Calculated properties

| compound | symmetry | theory | heat of formation [eV per atom] |
|---|---|---|---|
| Hf(CN2)2 | Fddd | r²SCAN+rVV10 | -0.63 |